First-principles data

| crystal | system | theory | Ir-O distance [Å] | Ir-F distance (center to ligand) [Å] | smallest F-Ir-F angle [degrees] | largest F-Ir-F angle [degrees] | F-Ir-O angle [degrees] |
|---|---|---|---|---|---|---|---|
| gaseous IrOF4⁻ | triplet, anion of: tetrafluorooxoiridium | ωB97X-D3(BJ) | 1.716 | 1.933 | 89 | 162 | 99 |